Simulation summary

compound  symmetry  system  experiment  method  result
K2Co2P2O9  P-1  -  -  PBE+U  unit-cell parameter a 5.101 angstrom; b 6.407 angstrom; lattice constant c 8.148 angstrom
Rh-Co compound RhCo  R-3m  +1.6% [0001] uniaxial strain, lateral dimensions fixed  -  PBEsol  mean distance to the closest neighbouring atom 2.594 angstrom; smallest first-neighbour distance of cobalt 2.594 angstrom; largest Co–ligand distance in the first coordination shell 2.604 angstrom
Ga2SSe2  P3m1  at 3 GPa  -  vdW-DF-cx  V/N 20.1 Å³/atom
ordered Si0.5Ge0.5O2  Cmmm  constrained to the SiSnO4 lattice  -  r²SCAN+D3(BJ)  calculated E_gap 2.04 eV
Hf5CN4  R-3m  -  -  PBE  unit-cell parameter a 3.227 angstrom; lattice constant c 39.41 angstrom; mass density 13.46 g/cc; mean distance to the closest neighbouring atom 2.268 angstrom
hafnium orthosilicate (HfSiO4)  Cmmm  -  HfSiO4 (phase not stated): electronic permittivity 3.8  LDA  lowest zone-centre optic mode frequency (negative when imaginary) 137.6 cm-1; mean clamped-ion dielectric constant 4.303; orientationally averaged refractive index in the long-wavelength limit 2.074
Ge3Si11  R3m  uniaxially strained by +0.5% along [0001]  -  PBEsol  unit-cell parameter a 3.872 angstrom; lattice constant c 66.70 angstrom; mass density 3.030 g/cc; mean distance to the closest neighbouring atom 2.367 angstrom; smallest first-neighbour distance of germanium 2.381 angstrom; largest Ge–ligand distance in the first coordination shell 2.453 angstrom
copper cobalt chromium oxide (CuCo2CrO4)  C2/m  -  -  PET-OMat-S (machine-learned potential)  lowest zone-centre optic mode frequency (negative when imaginary) 94.57 cm-1